Computed values

r2SCAN meta-GGA gives gallium replacing aluminum (GaAl) (site 2 of 2) in tetragonal TaCo4Al3 (I4/mmm) (1 out of 12) an a of 4.108 Å, a lattice parameter c of 11.58 Å, an average bond length at the dopant site (8 nearest neighbors) of 2.501 Å and a change in average atomic volume of 0.100 %.
HSE06 hybrid DFT gives the (010) surface plane of monoclinic AgSbS2 (P2/c) (film thickness 11.4 Å) a mean NN distance of 2.502 Å, a film thickness measured between the outermost atomic centers of 8.607 Å and a shortest interatomic distance of 2.437 Å.
DFT (PBEsol) predicts that Rb2CuAuCl2Br4 (I4/mmm) (remark: without LO-TO splitting) has an ω_max(Γ) of 378 cm^-1.
CHGNet 0.3.0 (machine-learned potential) predicts that monoclinic HfVO4 (P2_1/c) has a G_VRH of 55.91 GPa, a Young's modulus (Voigt–Reuss–Hill average) of 153.1 GPa, an isotropic Poisson ratio (VRH) of 0.369, a longitudinal wave velocity of the polycrystalline aggregate of 6.021 km s⁻¹, a transverse sound velocity v_t of the polycrystalline aggregate of 2.743 km s⁻¹ and a Debye temperature (elastic) of 414.8 K.
r2SCAN meta-GGA predicts that monoclinic Ti4Ni2Al5 (P2/m) has a mean atomic volume of 15.3 A^3/atom.
r2SCAN meta-GGA predicts that lead replacing antimony (PbSb) in tetragonal CoNi2Sb (P4/mmm) (1 out of 8) has a near-Fermi-level density of states (DOS, window half-width ≈ 0.4 eV) of 0.868 states/eV per atom.
mBEEF predicts that neutral scandium on the yttrium site (ScY) in monoclinic Y2Sc3InN6 (P2/m) (24-atom supercell, referenced to the pure elements) (remark: doubtful: it includes the strain energy of another functional's geometry) has an E_f of -0.43 eV.
MS1 predicts that cadmium replacing indium (CdIn) (site 2 of 2) in monoclinic Y2ScIn3Se6 (C2/m) (1 out of 12) (remark: doubtful: the moment doesn't fit the electron count, so bands are partly filled on this k-mesh) has a total spin magnetic moment of the cell of 0.750 μ_B and a maximum site-projected spin moment of 0.212 μ_B.
DFT (PBEsol) gives L12 TiAl3 a near-Fermi-level density of states (DOS, window half-width ≈ 0.2 eV) of 0.599 states/eV per atom and an average v_F of 5.058 10⁵ m/s.
DFT (PBEsol) gives K2RuCl4Br2 (I4/mmm) a net magnetic moment μ of 0.22 μB per atom.
r2SCAN meta-GGA predicts that beryllium replacing aluminum (BeAl) in gahnite (ZnAl2O4) (1 out of 8) (remark: doubtful: the moment doesn't fit the electron count, so bands are partly filled on this k-mesh) has a total spin magnetic moment of the cell of 0.841 μ_B and a maximum site-projected spin moment of 0.095 μ_B.
DFT (PBEsol) predicts that trigonal Al4P2AsSb (P3m1) has an elastic stiffness coefficient c13 of 37.37 GPa, an elastic stiffness coefficient c33 of 147.8 GPa, an elastic stiffness coefficient c44 of 29.35 GPa, an isotropic Poisson ratio (VRH) of 0.280, a Vickers hardness H_V from an empirical formula of 5.602 GPa and a longitudinal wave velocity of the polycrystalline aggregate of 6.064 km s⁻¹.
HSE06 hybrid DFT predicts that tungsten replacing silicon (WSi) in ilmenite-type ZnSiO3 (1 out of 8) has a computed largest eigenvalue gap in the neighborhood of the Fermi level of 2.997 eV, a computed HOMO-LUMO gap of 1.690 eV, a total spin magnetic moment of the cell of 2 μ_B and a maximum site-projected spin moment of 1.550 μ_B.
HISS+SOC gives the (100) surface of In5GaSb6 (C2) (13.7 Å film) a computed direct gap E_g,dir of 1.098 eV.
r2SCAN meta-GGA gives hexagonal Ca2HfIr3 (P6_3/mmc) an a of 5.708 Å and a lattice parameter c of 8.160 Å.
DFT-LDA gives a thin film exposing the (11-20) face of InAl2NAs2 (approximately 8 Å thick, indexed in the unit cell of the ordered structure) a computed band gap E_g of 0.86 eV.
vdW-DF-cx gives a thin film exposing the (100) face of AuCu2Zn (approx. thickness 8 Å, Hg instead of the outermost Au) (remark: doubtful) a near-Fermi-level density of states (DOS, window half-width ≈ 0.2 eV) of 0.264 states/eV per atom.
PET-MAD-S 1.6 (machine-learned potential) gives monoclinic Sr4IrPd (C2/c) a mean atomic volume of 32.4 A^3/atom.
DFT (PBEsol) gives the (110) surface plane of tetragonal MgTiTa (P4/nmm) (film thickness 4.6 Å) a work function Φ of 4.09 eV.
HISS gives tetragonal Ti5Se4 (I4/m) a near-Fermi-level density of states (DOS, window half-width ≈ 0.4 eV) of 0.484 states/eV per atom.
AM05 gives a (110) film of RhCu4Al5 (about 9 Å thick ({310} on the underlying cubic axes), with Ni for the outermost Cu) a work function Φ of 4.01 eV.
r2SCAN+SOC predicts that the (100) surface plane of monoclinic Ta2Mo (C2/m) (film thickness 16.0 Å) has a work function Φ of 3.92 eV.
r2SCAN+SOC predicts that the (001) surface of La4YSe5 (I4/m) (11.9 Å film) has a computed band gap E_g of 0.00 eV.
GW (G0W0@r2SCAN) predicts that a neutral oxygen-site vacancy (VO) (site 3 of 8) in monoclinic Mg3Al2GeO8 (Cm) (cell size N_atoms = 28) has a computed largest eigenvalue gap in the neighborhood of the Fermi level of 4.995 eV and a computed HOMO-LUMO gap of 4.995 eV.